1. 4H-SiC (P63mc) with Al on 6.25% of the Si sites (3.0×10²¹ cm⁻³), periodic array of neutral dopants, site beside 4 C (hexagonal), at the undoped r2SCAN lattice, site symmetry 3m, no spin-orbit coupling: LAK on r²SCAN geometries (remark: not checked against measurements; another form is close in energy, and other methods may prefer it) shift on doping of the lowest level into which the valence band edge splits -0.368 eV, spectral weight of the lowest level into which the valence band edge splits 21 %, shift on doping of the second-lowest level into which the valence band edge splits 0.228 eV, spectral weight of the second-lowest level into which the valence band edge splits 77 %
2. Si (Fd-3m) with N on 3.12% of the Si sites (1.5×10²¹ cm⁻³), periodic array of neutral dopants, at the undoped r2SCAN lattice, site symmetry 3m, no spin-orbit coupling: LAK on r²SCAN geometries (remark: not checked against measurements; another form is close in energy, and other methods may prefer it) shift on doping of the lowest level into which the valence band edge splits (majority spin) -0.127 eV, spectral weight of the lowest level into which the valence band edge splits (majority spin) 56 %, shift on doping of the second-lowest level into which the valence band edge splits (majority spin) 0.192 eV, spectral weight of the second-lowest level into which the valence band edge splits (majority spin) 25 %
3. silicon-doped InP (F-43m) with a dopant concentration of 6.1×10²⁰ atoms/cm³ (3.12% of the phosphorus replaced), ordered doping with neutral centers, lattice parameters constrained to undoped r2SCAN+rVV10 values, excluding spin-orbit coupling: TASK on r²SCAN geometries (remark: not checked against measurements) shift on doping of the lowest level into which the valence band edge splits -0.567 eV, spectral weight of the lowest level into which the valence band edge splits 10 %, shift on doping of the second-lowest level into which the valence band edge splits 0.155 eV, spectral weight of the second-lowest level into which the valence band edge splits 89 %
4. crystalline InGaZnO$_4$ (R3m) at a substitutional Ge doping level of 3.1×10²¹/cm³ (Zn-site fraction 25%), periodically doped crystal, Ga and Zn segregated by layer, neutral dopants, cell held at the pristine r2SCAN size and shape, no spin-orbit interaction: r2SCAN (remark: not checked against measurements; the valence band edge is ill-defined) shift on doping of the lowest level into which the valence band edge splits -1.021 eV, spectral weight of the lowest level into which the valence band edge splits 12 %, shift on doping of the second-lowest level into which the valence band edge splits -0.972 eV, spectral weight of the second-lowest level into which the valence band edge splits 20 %, shift on doping of the third-lowest level into which the valence band edge splits -0.457 eV, spectral weight of the third-lowest level into which the valence band edge splits 40 %
5. germanium-doped InP (F-43m) with a dopant concentration of 6.1×10²⁰ atoms/cm³ (3.12% of the phosphorus replaced), ordered doping with neutral centers, lattice parameters constrained to undoped r2SCAN+rVV10 values, excluding spin-orbit coupling: r2SCAN (remark: not checked against measurements) shift on doping of the lowest level into which the valence band edge splits -0.477 eV, spectral weight of the lowest level into which the valence band edge splits 15 %, shift on doping of the second-lowest level into which the valence band edge splits 0.172 eV, spectral weight of the second-lowest level into which the valence band edge splits 84 %
6. 3C-SiC (F-43m) containing 1.5×10²¹ cm⁻³ of substitutional Sb_C (3.12% of the C sublattice), without spin-orbit coupling, periodic arrangement of neutral dopant atoms, undoped bulk r2SCAN cell dimensions: TASK on r²SCAN geometries (remark: not checked against measurements) shift on doping of the lowest level into which the valence band edge splits -0.492 eV, spectral weight of the lowest level into which the valence band edge splits 43 %, shift on doping of the second-lowest level into which the valence band edge splits 0.441 eV, spectral weight of the second-lowest level into which the valence band edge splits 53 %
7. Nb-substituted In$_2$O$_3$ (Ia-3, 6.25% of the In sublattice, dopant concentration 1.9×10²¹ cm⁻³), periodic neutral impurity centers of point group 2, first coordination shell of 6 O, pristine r2SCAN lattice vectors, non-SOC calculation: LAK on r²SCAN geometries (remark: not checked against measurements; another form is close in energy, and other methods may prefer it) shift on doping of the lowest level into which the valence band edge splits (minority spin) -0.133 eV, spectral weight of the lowest level into which the valence band edge splits (minority spin) 21 %, shift on doping of the second-lowest level into which the valence band edge splits (minority spin) -0.085 eV, spectral weight of the second-lowest level into which the valence band edge splits (minority spin) 60 %
8. Zr-substituted ZnO (P63mc, Zn-site dopant fraction 6.25%, dopant concentration 2.6×10²¹ cm⁻³), without spin-orbit coupling, periodic arrangement of neutral dopant atoms, undoped bulk r2SCAN cell dimensions: TASK on r²SCAN geometries (remark: not checked against measurements) shift on doping of the lowest level into which the valence band edge splits -0.631 eV, spectral weight of the lowest level into which the valence band edge splits 9 %, shift on doping of the second-lowest level into which the valence band edge splits 0.061 eV, spectral weight of the second-lowest level into which the valence band edge splits 66 %
9. heavily In-doped ZnO (P6₃mc) at a doping level of 5.9×10²⁰ cm⁻³ (1.39% of Zn replaced), without spin-orbit coupling, periodic arrangement of neutral dopant atoms, undoped bulk r2SCAN cell dimensions: TASK on r²SCAN geometries (remark: not checked against measurements) shift on doping of the lowest level into which the valence band edge splits -0.255 eV, spectral weight of the lowest level into which the valence band edge splits 8 %, shift on doping of the second-lowest level into which the valence band edge splits 0.009 eV, spectral weight of the second-lowest level into which the valence band edge splits 89 %
10. 3C-SiC (F-43m) containing 1.8×10²¹ cm⁻³ of substitutional Ga_C (3.7% of the C sublattice), without spin-orbit coupling, periodic arrangement of neutral dopant atoms, undoped bulk r2SCAN cell dimensions: HSE06 on r²SCAN geometries (remark: not checked against measurements; the valence band edge is ill-defined) shift on doping of the lowest level into which the valence band edge splits (majority spin) -0.264 eV, spectral weight of the lowest level into which the valence band edge splits (majority spin) 74 %, shift on doping of the second-lowest level into which the valence band edge splits (majority spin) 1.455 eV, spectral weight of the second-lowest level into which the valence band edge splits (majority spin) 21 %
11. 3C-SiC (F-43m) containing 1.5×10²¹ cm⁻³ of substitutional In_C (3.12% of the C sublattice), without spin-orbit coupling, periodic arrangement of neutral dopant atoms, undoped bulk r2SCAN cell dimensions: HSE06 on r²SCAN geometries (remark: not checked against measurements) shift on doping of the lowest level into which the valence band edge splits (majority spin) -0.299 eV, spectral weight of the lowest level into which the valence band edge splits (majority spin) 80 %, shift on doping of the second-lowest level into which the valence band edge splits (majority spin) 1.650 eV, spectral weight of the second-lowest level into which the valence band edge splits (majority spin) 15 %
12. 2H-phase MoSe$_2$ (P63/mmc) with 12.5% substitution of Ta for Mo (dopant density 2.0×10²¹ cm⁻³), neutral dopants periodically arranged in the layered bulk, cell fixed to the undoped r2SCAN+rVV10 one, spin-orbit interaction omitted: TASK on r²SCAN+rVV10 geometries (remark: not checked against measurements) shift on doping of the lowest level into which the valence band edge splits (minority spin) -0.686 eV, spectral weight of the lowest level into which the valence band edge splits (minority spin) 8 %, shift on doping of the second-lowest level into which the valence band edge splits (minority spin) 0.225 eV, spectral weight of the second-lowest level into which the valence band edge splits (minority spin) 89 %